| Formula | Symmetry | System | Theory | Remark | Result |
|---|---|---|---|---|---|
| orthorhombic ordered CdSe₀.₅Te₀.₅ | Pmn2₁, no. 31 | - | TPSS | - | formation energy -0.49 eV/atom |
| tetragonal ordered MgSe₀.₄Te₀.₆ | I-4m2, no. 119 | constrained to the Mg₅S₂Te₃ lattice | HSE06 | - | calculated smallest direct gap 3.349 eV |
| cubic OsGe | P2₁3, no. 198 | constrained to the OsSi lattice | HSE06 | - | calculated smallest direct gap 1.035 eV |
| trigonal Cd₅HgSe₄Te₂ | P3m1, no. 156 | uniaxial [11-20] strain of +4.5%, laterally clamped | Stillinger-Weber (force field) | without LO-TO splitting | highest zone-center phonon 241 cm-1 |